DFT-r2SCAN predicts that Ni₃Ga₇ (space group Im3̄m) has a reflectivity (450 nm) of 62 %, a reflectivity (550 nm) of 62 %, a reflectivity (633 nm) of 58 % and a reflectivity (650 nm) of 59 %.
r2SCAN+rVV10 predicts that Li₂PbPuBr₈ (space group P1̄) has a Pu magnetic moment of 4.04 μB.